Computed values

Calculations on SrCsAsSe4(100) surface in P212121, no. 19 with r2SCAN+rVV10 yield a VBM depth below vacuum of 4.90 eV.

Calculations on BeZn2Se2Br2 in P-421m, no. 113 with a calculation of effective masses (r2SCAN on HSE06's structure, without spin-orbit coupling) yield an electron effective mass for density of states calculations of 0.69 m_e, a hole DOS mass of 4.69 m_e, a ⟨mh*⟩ of 1.03 m_e, a smallest splitting between the lowest and next conduction bands near the conduction band minimum of 0.62 eV, a lightest principal electron mass of 0.30 m_e and a m*e along the heaviest axis of 14.47 m_e.

Calculations on NiMgO2 in Imma, no. 74 with r2SCAN+U yield a theoretical smallest direct gap of 4.05 eV.

With DD-r2SCANH, we obtain for BP in P63mc, no. 186 a DD-r2SCANH minimum direct gap minus fundamental gap of 1.75 eV.

Calculations on PON in Cc, no. 9 with GW (G0W0 from r2SCAN) yield a theoretical band-gap energy of 8.10 eV.

Experimentally, NbAgO3 (perovskite) has a band gap of 2.7 eV (approximate value). With LAK, we obtain for NbAgO3 in R3c, no. 161 a theoretical band-gap energy of 2.94 eV.

With DFT (r2SCAN), we obtain for Ni2BaP8 in Imm2, no. 44 an average volume per atom of 19.7 Å³/atom.

Calculations on MgSi10C10 in P3m1, no. 156 (temperature: 300) with Boltzmann equation in the hybrid HSE06 yield an average κL at 300 K (HSE06, BTE) of 115.75 W/(m·K), a lattice thermal conductivity along the least conductive direction at 300 K (BTE, HSE06) of 49.34 W/(m·K), a lattice thermal conductivity anisotropy ratio κ_max/κ_min at 300 K (BTE, HSE06) of 3.02, a HSE06-BTE average phonon linewidth normalized by frequency at 300 K of 0.21 % and a HSE06 BTE fraction of phonon thermal conductivity arising from intermode tunneling at 300 K of 0.22 %.

With the bands' velocities (r2SCAN, with PBEsol's spin-orbit correction), we obtain for Mg4Ta3Au5 in P4/mmm (spin-orbit: if heavy) a plasma frequency (r2SCAN, with any SOC correction) of 5.13 eV.

Calculations on FeF4 in I41md with hybrid DFT (HSE06) yield a formation energy of -2.06 eV/atom.

With AMSET without the carriers' screening of phonons (r2SCAN's bands fitted to HSE06's, with spin-orbit coupling), we obtain for NaCu7Ti2Se8 in P-4m2 (temperature: 300, bands: hse06, carriers: electrons, doping: 19) an electron mobility at 300 K (AMSET) of 13 cm²/Vs, a second-best-axis μn at 300 K computed with AMSET of 13 cm²/Vs, a relative contribution of polar optical phonons to electron scattering in the pure crystal at 300 K of 76 %, an electron POP scattering rate at 300 K (undoped crystal) of 35.2 per ps, an AMSET carrier mobility at an n-type doping level of 10¹⁹ cm⁻³ and T = 300 K of 6 cm²/Vs and an electrical conductivity at an electron concentration of 10¹⁹ cm⁻³ and 300 K (AMSET) of 10 S/cm.

With hybrid DFT (HSE06), we obtain for Al5C3N in P63/mmc, no. 194 a HSE06 BTE lattice thermal conductivity κL in the best-conducting direction at 300 K of 17.93 W/(m·K).

Calculations on zinc-blende Ge0.5Si0.5 with DFT (r2SCAN) yield a theoretical EP at the smallest direct gap of 20.76 eV.

As measured, LaS (phase not stated) has a work function of 4.15 eV (1700 K, thermionic emission). Calculations on LaS(20-21) surface in P63/mmc, no. 194 with DFT (r2SCAN) yield an electron work function of 2.99 eV.

Calculations on HfB(0001) surface in R-3m, no. 166 with DFT (r2SCAN) yield an electron work function of 4.88 eV.

Calculations on FrH in Pm-3m, no. 221 with DFT (r2SCAN) yield an average volume per atom of 30.6 Å³/atom.

Calculations on Na6CaLaTe2 in P4/nmm with DFT (r2SCAN) yield a resistivity–MFP product of 36.6 10⁻¹⁶ Ω m², a resistivity times electron mean free path along the axis where the product is smallest of 26.8 10⁻¹⁶ Ω m², a ρλ along the worst axis of 135.9 10⁻¹⁶ Ω m² and a current spin polarization P (majority minus minority) of 0.00 %.

With DFT (r2SCAN), we obtain for GaAu3Ag2 in C2/c, no. 15 a G of 21 GPa and a Young's modulus of 61 GPa.

Calculations on FeRhO3 in R3c (start: r²SCAN) with G0W0 from r2SCAN yield a fundamental gap from single-shot GW on top of r²SCAN of 1.94 eV, a minimum spin-conserving direct band gap (r2SCAN+G0W0) of 1.94 eV, a CBM exchange splitting ΔEex (G₀W₀/r²SCAN) of 0.00 eV and a quasiparticle spin splitting of the VB edge in r²SCAN-based G_0W_0 of 0.00 eV.

Calculations on Be2IrRe in Fm-3m, no. 225 with time-dependent r2SCAN yield an energy of the dominant peak in the electron energy-loss spectrum from time-dependent DFT of 25.4 eV.

With DFT (r2SCAN), we obtain for Al4GaAg3 in R-3m, no. 166 an RMS Fermi velocity vF,rms of 10.63 10⁵ m/s, an ωp,a of 7.93 eV, a Drude plasma frequency for E ∥ b of 7.93 eV and a plasma frequency for light polarized along c of 5.97 eV.

Calculations on Ga2Bi5Y2O11 in Aem2, no. 39 with DFT (r2SCAN) yield a formation energy of -1.93 eV/atom.

With r2SCANh, we obtain for In4GeS4 in Pa-3, no. 205 (remark: without LO-TO splitting) a highest-frequency Γ mode without LO–TO splitting of 334 cm-1.

Calculations on Al2ReSi in P42/mnm, no. 136 (temperature: 300, mass of: Re, mass: 72.0) with Boltzmann equation in the hybrid HSE06, with Re's mass set to 72 yield an off-diagonal share of the phonon thermal conductivity at 300 K in an HSE06 BTE calculation with the mass of one atomic species changed of 1.82 %, a Γ_4ph/Γ_total of heat-carrying modes (300 K, BTE, HSE06, modified mass for one element) of 3.5 %, a κL-weighted median phonon MFP at 300 K (HSE06 BTE, one element's atomic mass modified) of 108.5 nm, an a-axis lattice thermal conductivity at 300 K (BTE, HSE06, atomic mass of one element modified) of 16.13 W/(m·K), a lattice thermal conductivity along the b axis at 300 K from the Boltzmann transport equation in HSE06 with the atomic mass of one element changed of 16.13 W/(m·K) and a c-axis κL at 300 K (HSE06, phonon BTE, one element's mass modified) of 13.69 W/(m·K).